Computed values

Task: estimate the r2SCAN+rVV10 result for the reaction O-Hf(C5H5)(NMe2)2* + OH → O-Hf(C5H5)(NMe2)(OH)* + NMe2 (ligand's substitution by a radical; following O-H* + HfCp(NMe2)3 → O-Hf(C5H5)(NMe2)2* + HNMe2; the grafted Hf is bonded to one O of the surface) on α-cristobalite SiO2(101) with 4.9 single silanols per nm² (1.63 nm² cell) (remark: not checked against measurements).
Answer: reaction energy (from the separated reactants to the separated products) -1.76 eV

Q: What does optB88-vdW//rev-vdW-DF2 give for the reaction Rh(CH2CHCHCH2)(Cp)* + O* → Rh(CH2CHCCH2)(Cp)* + OH* on Rh(111) (remark: this method puts whole depositions too far uphill)?
A: The reaction energy (each species adsorbed separately) is -0.33 eV.

Task: estimate the RPBE//rev-vdW-DF2 result for scission of HCHO* into CH2* and O* on the (011) face of IrSi terminated by Si (axes b < a < c) (remark: not checked against measurements).
Answer: reaction energy (each species adsorbed separately) 0.44 eV

Task: estimate the optB88-vdW//r2SCAN+rVV10 result for the reaction O-H* + MoCl5 → O-MoCl4* + HCl at a full inhibitor layer of ethanol (bound by EtOH + OH* → C2H5O* + H2O; 4.7 per nm²), less one molecule per cell, on amorphous Ta2O5 with 4.7×10¹⁴ OH/cm² (supercell area of 1.27 nm²) (remark: not checked against measurements; a surface atom is drawn up, over an unknown barrier; one patch of a glass that a learned potential made; the slab has a lower form).
Answer: reaction energy (from the separated reactants to the adsorbed products) -1.45 eV and reaction energy (from the separated reactants to the separated products) -1.18 eV

Task: estimate the r2SCAN+rVV10//rev-vdW-DF2 result for the reaction N2H4* → NH2NH* + H* on N/Ti-terminated TiN(100) (remark: not checked against measurements).
Answer: reaction energy (each species adsorbed separately) 0.16 eV

Q: What does r2SCAN+rVV10//rev-vdW-DF2 give for the reaction Al(Cp)* → Al* + (Cp)* on Al-terminated θ-CuAl2(001) precovered with 10.9 Al per nm² (A = 1.46 nm²) (remark: this method puts whole depositions too far uphill; the surface itself rearranges; an adsorbed state may be short-lived)?
A: The reaction energy (each species adsorbed separately) is 0.00 eV.

Task: estimate the r2SCAN+rVV10 result for the reaction [CHO2]* + Hf(NMe2)4 → NMe2* + [CHO2]Hf(NMe2)3* (Hf(NMe2)4 = tetrakis(dimethylamido)hafnium) at a full inhibitor layer of HCOOH (bound by HCOOH → CHO2* + ½ H2; 7.4 per nm²), less one molecule per cell, on clean tungsten (110) surface (supercell area of 1.48 nm²) (remark: not checked against measurements).
Answer: reaction energy (from the separated reactants to the adsorbed products) -0.45 eV

Q: What does rev-vdW-DF2 give for the reaction CCC(C)O* → CCO* + C2* on Mo(110) (remark: not checked against measurements)?
A: The reaction energy (each species adsorbed separately) is -0.81 eV.

Task: estimate the r2SCAN+rVV10//rev-vdW-DF2 result for the reaction CH2C(O)CHCC* → CH2CCHCC* + O* on Sc/Si-terminated ScSi(010) (axes c < a < b) (remark: not checked against measurements; the program warned about an electronic state).
Answer: reaction energy (each species adsorbed separately) 0.09 eV

Task: estimate the optB88-vdW//r2SCAN+rVV10 result for the reaction MoO2Cl2 → MoO2Cl* + Cl* at a full inhibitor layer of acetic acid (bound by AcOH → C2H3O2* + ½ H2; 6.7 per nm²) on clean copper (111) surface (supercell area of 1.48 nm²) (remark: not checked against measurements; the inhibitors move aside, over an unknown barrier).
Answer: reaction energy (from the separated reactants to the adsorbed products) -0.79 eV

Q: What does rev-vdW-DF2//r2SCAN+rVV10 give for the etch step (*N)3Si(NH2) + HF(g) → (*N)3SiF + NH3(g) (HF replacing NH2) on amorphous Si3N4 with 4.3 NH2 and 4.3 NH per nm² (at the Si that starts bonded to N at 1.73, N at 1.73, N at 1.79 and N at 1.79 Å, whose 1.73 Å bond breaks, 1.16 nm² cell) (remark: not checked against measurements; its edge-sharing tetrahedra may be unusually reactive; one patch of a glass that a learned potential made; one site of one small amorphous model; the surface is metastable, as it has a lower form)?
A: The reaction energy (from the separated reactants to the separated products) is -1.00 eV, the reaction energy (from the separated reactants to the adsorbed products, before desorption) is -1.47 eV and the desorption energy of the gaseous product is 0.47 eV.

Task: estimate the RPBE//r2SCAN+rVV10 result for the etch step *RuOF2 + *F → RuOF3(g) (the Ru is an adatom, and takes F from the terrace) on Ru(0001) + 8.9 F nm⁻² (terrace) (cell area 1.01 nm²) (remark: not checked against measurements; the open-shell product is less sure).
Answer: reaction energy (to the separated products) 1.14 eV and desorption energy of the gaseous product 1.26 eV

Q: What does ωB97M-V//r2SCAN+rVV10 give for the reaction Hf(NMe2)3* → Hf(NMe2)2* + NMe2* (further dissociation; following Hf(NMe2)4 → Hf(NMe2)3* + NMe2*; the grafted Hf is bonded to three O of the surface) on adsorbate-free monoclinic HfO2(-111) (surface supercell of 1.31 nm²) (remark: not checked against measurements)?
A: The reaction energy is 1.36 eV.

Task: estimate the rev-vdW-DF2 result for splitting of chemisorbed SiFI2 into adsorbed SiFI and an iodine adatom on Si-terminated Mo3Si(110) (remark: not checked against measurements).
Answer: reaction energy (each species adsorbed separately) 0.14 eV

Task: estimate the rev-vdW-DF2 result for the elementary step MoO(OH)N* → MoON* + OH* on the Mo/N termination of β-Mo2N(001) (remark: this method puts whole depositions too far uphill).
Answer: reaction energy (each species adsorbed separately) 0.70 eV

Task: estimate the rev-vdW-DF2 result for the reaction Ru(acac)(CO)2* → Ru(CO)2* + acac* on Al-terminated RuAl(100) (acac: acetylacetonate) (remark: this method puts whole depositions too far uphill).
Answer: reaction energy (each species adsorbed separately) -0.17 eV

Q: What does RPBE//r2SCAN+rVV10 give for the reaction Ge2H5* → GeH2* + GeH3* (decomposition of an adsorbed fragment; the group's GeH3 moves to a surface Si atom that is bonded to its site, and its Ge atom bonds to a surface Si atom that is bonded to its site) at neighbouring atoms of two dimers in one row (Si-Ge2H5 and Si-H) on otherwise clean Si(001)-2×1 (2.36 nm² cell) (remark: not checked against measurements)?
A: The reaction energy (to the product, at the best site found) is -0.89 eV.

Q: What does r2SCAN+rVV10//rev-vdW-DF2 give for the reaction Mo((CH3)3CN)2(N(CH3)2)2* → Mo((CH3)3CN)2(CH3NCH2)(N(CH3)2)* + H* on Si-terminated tetragonal MoSi2(112) (remark: this method puts whole depositions too far uphill)?
A: The reaction energy (each species adsorbed separately) is -0.03 eV.

Q: What does r2SCAN+rVV10//rev-vdW-DF2 give for the elementary step CNH2* → NH2* + C* on the Si-terminated (111) surface of C54-TiSi2 (remark: not checked against measurements; the surface itself rearranges)?
A: The reaction energy (each species adsorbed separately) is -1.12 eV.

Task: estimate the rev-vdW-DF2 result for the reaction CCHNC* → CHC* + CN* on Ni(111) (remark: not checked against measurements).
Answer: reaction energy (each species adsorbed separately) -0.03 eV

Q: What does RPBE//rev-vdW-DF2 give for splitting of chemisorbed BBB into adsorbed B2 and a boron adatom on Si-terminated CoSi2(111) (remark: not checked against measurements; a pose that displaces a surface atom is lower)?
A: The reaction energy (each species adsorbed separately) is -0.37 eV.

Task: estimate the RPBE//rev-vdW-DF2 result for BN* → B* + N* dissociation on Si-terminated RhSi(011) (MnP type, axes b < a < c) (remark: not checked against measurements).
Answer: reaction energy (each species adsorbed separately) 1.98 eV

Q: What does optB88-vdW//r2SCAN+rVV10 give for the reaction InCp → In* + C5H5* (InCp = (cyclopentadienyl)indium) on amorphous Al2O3 with 7.2×10¹⁴ OH/cm² (supercell area of 1.11 nm²) (remark: not checked against measurements; one patch of a glass that a learned potential made; other bonds change too; the slab has a lower form)?
A: The reaction energy (from the separated reactants to the adsorbed products) is -0.08 eV.

Task: estimate the r2SCAN on r2SCAN+rVV10 geometries result for the reaction Si-C + H2 → Si-H + H-C of one molecule with one Si-C bond in amorphous SiC:H with a hydrogen content of 42 at.% (simulation cell Si40C44H60) (averaged over 3 representative bonds) (remark: the same calculation in r2SCAN+rVV10 missed its lab check on reaction energies; the glass is a bond-switching model).
Answer: reaction energy (from the free gas and the empty glass, negative if favourable) 0.70 eV

Task: estimate the optB88-vdW//rev-vdW-DF2 result for the reaction Ni(tmeda)Cl* → NiCl* + tmeda* on Ni/Si-terminated NiSi(111) (tmeda: tetramethylethylenediamine) (remark: this method puts whole depositions too far uphill).
Answer: reaction energy (each species adsorbed separately) -0.17 eV

Q: What does HSE06-D3(BJ)//r2SCAN+rVV10 give for the reaction [C2H3O2]* + Ru(tmm)(CO)3 → [C2H3O2]Ru(tmm)(CO)2* + CO (Ru(tmm)(CO)3 = tricarbonyl(trimethylenemethane)ruthenium) at a full inhibitor layer of acetic acid (bound by AcOH + OH* → C2H3O2* + H2O; 5.6 per nm²) on OH-covered Cu2O(100) (5.6 bridging OH per nm²), a model for native Cu oxide (supercell area of 1.43 nm²) (remark: not checked against measurements)?
A: The reaction energy (from the separated reactants to the adsorbed products) is 0.78 eV.

Q: What does RPBE//rev-vdW-DF2 give for the reaction Ti(N(CH3)2)* → Ti* + N(CH3)2* on Al-terminated γ-TiAl(110) (remark: this method puts whole depositions too far uphill)?
A: The reaction energy (each species adsorbed separately) is 0.62 eV.

Q: What does r2SCAN+rVV10//rev-vdW-DF2 give for the surface step RhF6* + AlH3* → RhF5* + AlH3F* on the Al/Rh-terminated (110) face of RhAl (remark: this method puts whole depositions too far uphill)?
A: The reaction energy (each species adsorbed separately) is -4.54 eV.

Task: estimate the RPBE//rev-vdW-DF2 result for the reaction Ni(dmap)* + H* → Ni* + Hdmap* on Si-terminated NiSi2(111) (Hdmap: 1-dimethylamino-2-propanol, dmap: 1-dimethylamino-2-propoxide) (remark: this method puts whole depositions too far uphill).
Answer: reaction energy (each species adsorbed separately) 1.06 eV

Q: What does optB88-vdW//rev-vdW-DF2 give for the reaction HiPr-amd* → iPr-amd* + H* on Al/Co-terminated CoAl(110) (HiPr-amd: N,N'-diisopropylacetamidine, iPr-amd: N,N'-diisopropylacetamidinate) (remark: not checked against measurements; the program warned about an electronic state)?
A: The reaction energy (each species adsorbed separately) is -0.63 eV.

Task: estimate the ωB97M-V//r2SCAN+rVV10 result for the reaction O-H* + Hf(NO3)4 → O-Hf(NO3)3* + HNO3 on native oxide of tungsten, modeled as amorphous WO3 with 4.1 OH per nm² (supercell area of 1.46 nm²) (remark: not checked against measurements; one patch of a glass that a learned potential made; the path is probably at a poor site).
Answer: reaction energy (from the separated reactants to the adsorbed products) -1.19 eV, reaction energy (from the separated reactants to the separated products) -0.96 eV and desorption energy of the gaseous product 0.24 eV

Q: What does rev-vdW-DF2 give for the reaction ScCl* → Sc* + Cl* on Al/Sc-terminated Al3Sc(111) precovered with 13.8 Al per nm² (1.16 nm² cell) (remark: this method puts whole depositions too far uphill)?
A: The reaction energy (each species adsorbed separately) is 1.22 eV.